Computed values

formula  system  theory  remark  result
attack of aqueous HF on Si(GeH3)F2–H (molecular model of SiGe) with Si–H bond rupture  associative pathway, 3 additional explicit waters, etchant concentration 1 mol/L  LC-ωPBE-D3(BJ)/SMD//B3LYP-D4  this method missed its lab check  free energy of the pre-reaction complex with respect to the isolated reactants at 25 °C 29.7 kJ mol⁻¹; ΔGIM relative to the sum of the isolated reactants (adduct intermediate, T = 25 °C) 15.6 kJ mol⁻¹; Gibbs energy change from the separated reactants to transition state 2 (Si–H bond scission accompanied by hydrogen transfer) at 25 °C 60.6 kJ mol⁻¹; product-complex free energy at 25 °C, referenced to the free reactants -68.1 kJ mol⁻¹
the aqueous cleavage of the Si-N bond of Si(NHSiH3)2(NH2)-NHSiH3 (a cluster model of silicon nitride) by H3PO4  3 further explicit waters, etchant at 1 mol/L, associative path  LC-ωPBE-D3(BJ)/SMD//B3LYP-D4  this method missed its lab check  free energy of the pre-reaction complex with respect to the isolated reactants at 25 °C -16.8 kJ mol⁻¹; first transition-state free energy referenced to the reactants at infinite separation (silicon–oxygen bond formation, 25 °C) 16.5 kJ mol⁻¹; free energy of intermediate 1 (adduct) at 25 °C with respect to the separated reactants -25.7 kJ mol⁻¹; Gibbs energy ΔG of transition state 2 (transfer of hydrogen) relative to the infinitely separated reactants at 25 °C -27.5 kJ mol⁻¹; relative Gibbs energy of the adduct INT2 (25 °C, separated reactants as zero) -26.6 kJ mol⁻¹; G(TS3, Si-N breaking) − ΣG(isolated reactants) at 25 °C -10.2 kJ mol⁻¹
aqueous oxidation of the Si-Si bond of SiH3-SiH3 (a cluster model of silicon) by HO2⁻  3 additional explicit water molecules, 1 M etchant, stepwise oxidation  r2SCAN-D4/SMD//B3LYP-D4  this method missed its lab check  free energy of the pre-reaction complex with respect to the isolated reactants at 25 °C 26.6 kJ mol⁻¹; first transition-state free energy referenced to the reactants at infinite separation (silicon–oxygen bond formation, 25 °C) 31.7 kJ mol⁻¹; G_rel (intermediate, scissile bond intact, 25 °C, zero at separated reactants) 20.3 kJ mol⁻¹; G_rel of TS2 (Si–O formation, Si–Si and O–O scission, 25 °C, zero at isolated reactants) 22.7 kJ mol⁻¹; product-complex free energy at 25 °C, referenced to the free reactants -499.6 kJ mol⁻¹
scission of the Si-N bond of Si(OH)3-NH2 (a Si3N4 model cluster) by OH⁻ in aqueous solution  1 further explicit water, etchant at 1 mol/L, associative path  ωB97M-V/SMD//B3LYP-D4  this method missed its lab check; with so few waters the separated reactants lie too high, so the etchant seems too reactive  free energy of the pre-reaction complex with respect to the isolated reactants at 25 °C -18.6 kJ mol⁻¹; G(TS1) − G(separated reactants) for Si–O bond formation with H transfer at 25 °C 28.1 kJ mol⁻¹; free energy of intermediate 1 (adduct) at 25 °C with respect to the separated reactants -4.1 kJ mol⁻¹; Gibbs energy ΔG of transition state 2 (transfer of hydrogen) relative to the infinitely separated reactants at 25 °C 11.0 kJ mol⁻¹; relative Gibbs energy of the adduct INT2 (25 °C, separated reactants as zero) -6.0 kJ mol⁻¹; Gibbs free energy of the third intermediate (adduct) relative to the separated reactants at 25 °C -10.8 kJ mol⁻¹
Ge–H bond-breaking reaction between the OH⁻ anion and the Ge model cluster GeH(GeH3)2-H with water as solvent  no further explicit waters, etchant at 1 mol/L, direct path with no adduct  ωB97M-V/SMD//B3LYP-D4  this method missed its lab check; with so few waters the separated reactants lie too high, so the etchant seems too reactive  free energy of the pre-reaction complex with respect to the isolated reactants at 25 °C 14.4 kJ mol⁻¹; relative Gibbs energy ΔG of the intermediate (bond cleaved, incoming group bound to the central atom, 25 °C, separated reactants as zero) 71.3 kJ mol⁻¹; Gibbs energy ΔG of transition state 2 (transfer of hydrogen) relative to the infinitely separated reactants at 25 °C 74.0 kJ mol⁻¹; product-complex free energy at 25 °C, referenced to the free reactants 12.6 kJ mol⁻¹
aqueous cleavage of the Si-N bond of SiF2-NH in the ring SiF2NH(SiH2NH)2 (a cluster model of silicon nitride) by water  associative reaction in pure water with 3 more waters included explicitly  PBE0-D3(BJ)/SMD//B3LYP-D4  this method missed its lab check  free energy of the pre-reaction complex with respect to the isolated reactants at 25 °C 22.9 kJ mol⁻¹; first transition-state free energy referenced to the reactants at infinite separation (silicon–oxygen bond formation, 25 °C) 57.2 kJ mol⁻¹; free energy of intermediate 1 (adduct) at 25 °C with respect to the separated reactants 46.3 kJ mol⁻¹; Gibbs energy ΔG of transition state 2 (transfer of hydrogen) relative to the infinitely separated reactants at 25 °C 54.9 kJ mol⁻¹; relative Gibbs energy of the adduct INT2 (25 °C, separated reactants as zero) 30.2 kJ mol⁻¹; Gibbs free energy change at 25 °C from the separated reactants to the third transition state (2 H transfers) 47.8 kJ mol⁻¹
Ge–Si bond cleavage in GeH2(OH)-SiH3 (a cluster model of SiGe) by F⁻ in aqueous solution  associative pathway, 3 additional explicit waters, etchant concentration 1 mol/L  ωB97M-V/C-PCM//B3LYP-D4  this method missed its lab check  free energy of the pre-reaction complex with respect to the isolated reactants at 25 °C 30.1 kJ mol⁻¹; free energy of intermediate 1 (adduct) at 25 °C with respect to the separated reactants 35.8 kJ mol⁻¹; relative free energy of the bond-cleaved second intermediate bearing a new group on its center (25 °C, sum of isolated reactants set to zero) 124.7 kJ mol⁻¹; G(Int3) − G(separated reactants) at 25 °C (Int3: bond cleaved, new group on the centre) 118.5 kJ mol⁻¹; Gibbs free energy change at 25 °C from the separated reactants to transition state 4 (H-transfer step) 122.6 kJ mol⁻¹; product-complex free energy at 25 °C, referenced to the free reactants 9.8 kJ mol⁻¹
aqueous cleavage of the B-O bond of B(OH)2-OSi(OH)3 (a cluster model of borosilicate glass) by water (helped by ethylenediamine)  associative pathway, 3 additional explicit waters, etchant concentration 1 mol/L  PBE0-D3(BJ)/SMD//B3LYP-D4  this method missed its lab check  free energy of the pre-reaction complex with respect to the isolated reactants at 25 °C -11.5 kJ mol⁻¹; first transition-state free energy referenced to the reactants at infinite separation (boron–oxygen bond formation, 25 °C) 27.6 kJ mol⁻¹; free energy of intermediate 1 (adduct) at 25 °C with respect to the separated reactants 22.1 kJ mol⁻¹; relative Gibbs energy of the adduct INT2 (25 °C, separated reactants as zero) -19.2 kJ mol⁻¹; G(TS3, B-O breaking) − ΣG(isolated reactants) at 25 °C 25.9 kJ mol⁻¹; product-complex free energy at 25 °C, referenced to the free reactants -15.4 kJ mol⁻¹
aqueous-phase Si–N bond cleavage by H2O, aided by ethylenediamine, in the SiN_x model cluster Si(NH2)2F-NHSiH3  associative pathway, 3 additional explicit waters, etchant concentration 1 mol/L  ωB97M-V/C-PCM//B3LYP-D4  this method missed its lab check  free energy of the pre-reaction complex with respect to the isolated reactants at 25 °C 26.7 kJ mol⁻¹; first transition-state free energy referenced to the reactants at infinite separation (silicon–oxygen bond formation, 25 °C) 43.6 kJ mol⁻¹; free energy of intermediate 1 (adduct) at 25 °C with respect to the separated reactants 31.7 kJ mol⁻¹; Gibbs energy ΔG of transition state 2 (transfer of hydrogen) relative to the infinitely separated reactants at 25 °C 38.0 kJ mol⁻¹; relative Gibbs energy of the adduct INT2 (25 °C, separated reactants as zero) 22.2 kJ mol⁻¹; G_rel of the 3rd TS (H transfer, T = 25 °C, zero at separated reactants) 43.6 kJ mol⁻¹
Si-Si bond cleavage in Si(SiH3)2F-SiH3 (a cluster model of silicon) by F⁻ in aqueous solution  associative pathway, 3 additional explicit waters, etchant concentration 1 mol/L  ωB97M-V/C-PCM//B3LYP-D4  this method missed its lab check  free energy of the pre-reaction complex with respect to the isolated reactants at 25 °C 27.6 kJ mol⁻¹; free energy of intermediate 1 (adduct) at 25 °C with respect to the separated reactants 3.3 kJ mol⁻¹; relative free energy of the bond-cleaved second intermediate bearing a new group on its center (25 °C, sum of isolated reactants set to zero) 54.9 kJ mol⁻¹; free energy of the third transition state (Si–O bond forming, hydrogen transfer) with respect to the isolated reactants at 25 °C 65.4 kJ mol⁻¹; product-complex free energy at 25 °C, referenced to the free reactants -92.8 kJ mol⁻¹
aqueous reaction between the OH⁻ anion and Ge(OH)3-Cl that breaks the Ge–Cl bond  associative pathway, 3 additional explicit waters, etchant concentration 1 mol/L  DLPNO-CCSD(T)/CBS//B3LYP-D4 plus ωB97M-V/SMD solvation  this method missed its lab check  free energy of the pre-reaction complex with respect to the isolated reactants at 25 °C -28.0 kJ mol⁻¹; free energy of intermediate 1 (adduct) at 25 °C with respect to the separated reactants 10.3 kJ mol⁻¹; relative Gibbs energy of the adduct INT2 (25 °C, separated reactants as zero) 23.6 kJ mol⁻¹; product-complex free energy at 25 °C, referenced to the free reactants -83.4 kJ mol⁻¹
aqueous-phase oxidation of SiH2(OH)-SiH2SiH3 (a model cluster for silicon) by HO2⁻ at the Si-Si bond  3 additional explicit water molecules, 1 M etchant, stepwise oxidation  ωB97M-V/C-PCM//B3LYP-D4  this method missed its lab check  free energy of the pre-reaction complex with respect to the isolated reactants at 25 °C -12.5 kJ mol⁻¹; first transition-state free energy referenced to the reactants at infinite separation (silicon–oxygen bond formation, 25 °C) 11.4 kJ mol⁻¹; ΔGIM relative to the sum of the isolated reactants (adduct intermediate, T = 25 °C) -11.8 kJ mol⁻¹; G_rel of TS2 (Si–O formation + Si–Si scission + O–O scission + H transfer, 25 °C, zero at isolated reactants) 5.1 kJ mol⁻¹; product-complex free energy at 25 °C, referenced to the free reactants -539.3 kJ mol⁻¹
the aqueous cleavage of the Si-Ge bond of SiH(SiH3)2-GeH3 (a cluster model of SiGe) by OH⁻  3 further explicit waters, etchant at 1 mol/L, associative path  ωB97M-V/C-PCM//B3LYP-D4  this method missed its lab check  free energy of the pre-reaction complex with respect to the isolated reactants at 25 °C 42.8 kJ mol⁻¹; first transition-state free energy referenced to the reactants at infinite separation (silicon–oxygen bond formation, 25 °C) 43.5 kJ mol⁻¹; free energy of intermediate 1 (adduct) at 25 °C with respect to the separated reactants 12.2 kJ mol⁻¹; Gibbs energy of the Si–Ge cleavage transition state (TS2) at 25 °C measured from the reactants at infinite separation 50.5 kJ mol⁻¹; relative free energy of the bond-cleaved second intermediate bearing a new group on its center (25 °C, sum of isolated reactants set to zero) 5.9 kJ mol⁻¹; G_rel of the 3rd TS (H transfer, T = 25 °C, zero at separated reactants) 27.5 kJ mol⁻¹
wet-etch step in which aqueous OH⁻ breaks the Ge-O bond of the SiGe oxide model Ge(OH)3-OSiH3  associative pathway, 3 additional explicit waters, etchant concentration 1 mol/L  r2SCAN-D4/SMD//B3LYP-D4  this method missed its lab check  free energy of the pre-reaction complex with respect to the isolated reactants at 25 °C -15.2 kJ mol⁻¹; G(TS1) − G(separated reactants) for Ge–O bond formation with H transfer at 25 °C 10.6 kJ mol⁻¹; ΔGIM relative to the sum of the isolated reactants (adduct intermediate, T = 25 °C) -30.2 kJ mol⁻¹; Gibbs energy of the Ge–O cleavage transition state (TS2) at 25 °C measured from the reactants at infinite separation -4.3 kJ mol⁻¹; product-complex free energy at 25 °C, referenced to the free reactants -26.9 kJ mol⁻¹
aqueous-phase Si–N bond cleavage by H2O, aided by F⁻, in the SiN_x model cluster Si(NH2)2(OH)-NHSiH3  associative pathway, 3 additional explicit waters, etchant concentration 1 mol/L  LC-ωPBE-D3(BJ)/SMD//B3LYP-D4  this method missed its lab check  free energy of the pre-reaction complex with respect to the isolated reactants at 25 °C 16.6 kJ mol⁻¹; first transition-state free energy referenced to the reactants at infinite separation (silicon–oxygen bond formation, 25 °C) 77.0 kJ mol⁻¹; free energy of intermediate 1 (adduct) at 25 °C with respect to the separated reactants 59.8 kJ mol⁻¹; TS2 free energy vs. free reactants (2 H transfers, 25 °C) 59.1 kJ mol⁻¹; relative Gibbs energy of the adduct INT2 (25 °C, separated reactants as zero) 3.1 kJ mol⁻¹; Gibbs free energy of the third intermediate (adduct) relative to the separated reactants at 25 °C 54.0 kJ mol⁻¹
neutral Si–O bond hydrolysis in Si(OSiH3)2(OH)–OSiH3 (SiO2 cluster model) in water  associative reaction in pure water with 3 more waters included explicitly  r2SCAN-D4/SMD//B3LYP-D4  this method missed its lab check  free energy of the pre-reaction complex with respect to the isolated reactants at 25 °C 12.9 kJ mol⁻¹; first transition-state free energy referenced to the reactants at infinite separation (silicon–oxygen bond formation, 25 °C) 53.3 kJ mol⁻¹; free energy of intermediate 1 (adduct) at 25 °C with respect to the separated reactants 48.7 kJ mol⁻¹; relative Gibbs energy of the adduct INT2 (25 °C, separated reactants as zero) 69.9 kJ mol⁻¹; Gibbs free energy of the third intermediate (adduct) relative to the separated reactants at 25 °C 65.1 kJ mol⁻¹; Gibbs free energy of the fourth transition state (Si-O bond cleavage) relative to the separated reactants at 25 °C 72.4 kJ mol⁻¹